DFT results

| Crystal | Space group | Theory | Main Raman peak position [cm-1] | Percentage share of the strongest Raman line in the spectrum's area | Scattering efficiency of the most intense Raman band [×10⁻⁹ per cm per sr] | Raman efficiency summed over all modes [×10⁻⁹ per cm per sr] | Directionally averaged high-frequency permittivity |
|---|---|---|---|---|---|---|---|
| BiZn2SbO6 | R3 | r2SCAN | 105 | 14 | 180 | 1200 | 4.59 |
| Mg2ZnO3 | Cmc21 | r2SCAN | 422 | 16 | 6.1 | 38 | 3.17 |
| AgZn2AlTe4 | I-42m | r2SCAN+rVV10 and r2SCAN | 131 | 47 | 740 | 1600 | 7.81 |
| AgBiSeS | P6_3mc | r2SCAN+rVV10 and r2SCAN | 102 | 44 | 17000 | 39000 | 12.75 |
| Ba2ZnB6O12 | P-1 | r2SCAN | 1519 | 9 | 13 | 140 | 2.76 |
| MgPtO3 | R3c | r2SCAN | 381 | 19 | 640 | 3400 | 8.14 |
| LiC5H3O4N2·H2O | P1 | r2SCAN+rVV10 and r2SCAN | 93 | 19 | 140 | 760 | 2.69 |
| ScInTe3 | Cmc2_1 | r2SCAN+rVV10 and r2SCAN | 119 | 35 | 10000 | 30000 | 9.65 |
| BiAuSeS | R3m | r2SCAN+rVV10 and r2SCAN | 378 | 53 | 3000 | 5600 | 9.52 |
| half-Heusler LuNiSb | F-43m | r2SCAN | 189 | 88 | 11000 | 12000 | 16.76 |
| K3NaMo2O8 | C2/c | r2SCAN | 917 | 33 | 120 | 360 | 2.66 |
| BaPdF4 | I4/mcm | r2SCAN | 505 | 32 | 72 | 220 | 2.62 |